Computed values

Task: estimate the LDA result for Ni6PtFe in Pmm2, No. 25 (remark: doubtful: it includes the strain energy of another functional's geometry).
Answer: formation energy -0.03 eV/atom

Task: estimate the PBEsol result for BaSrHgBi2 in P3m1.
Answer: formation energy -0.69 eV/atom

Q: What does MS2 give for VGeO4 in Cmmm, No. 65 (remark: doubtful: it includes the strain energy of another functional's geometry)?
A: The formation energy is -2.20 eV/atom.

Q: What does SevenNet-0 (machine-learned potential) give for Cs2AgScCl6 in P4/mmm?
A: The formation energy is -1.85 eV/atom.

Task: estimate the PBE+D3(BJ) result for Ga4NPAs2 in Pmm2, No. 25.
Answer: formation energy 0.27 eV/atom

Q: What does SevenNet-0 (machine-learned potential) give for Na2SO in P31m, No. 157?
A: The formation energy is -1.01 eV/atom.

Task: estimate the LDA result for Y2Ba3O5F2 in I4/mmm, No. 139 (remark: doubtful: it includes the strain energy of another functional's geometry).
Answer: formation energy -3.65 eV/atom

Task: estimate the PBE result for TiSiC2 in P3m1, No. 156.
Answer: formation energy -0.17 eV/atom